Calculated properties

- tetragonal Sr$_{8}$Ru$_{15}$Sb$_{16}$ (P$\bar{4}$m2, No. 115): SCAN magnetic moment per atom 0.00 Bohr magnetons per atom
- PbF3 (P2/c): HSE06+D3 magnetic moment per atom 0.00 Bohr magnetons per atom
- rhombohedral Ta$_{2}$BS$_{2}$ (R$\bar{3}$m, No. 166): PBEsol magnetic moment per atom 0.00 Bohr magnetons per atom
- orthorhombic Hf$_{2}$Te$_{11}$ (Amm2, No. 38): r²SCAN+D4 magnetic moment per atom 0.00 Bohr magnetons per atom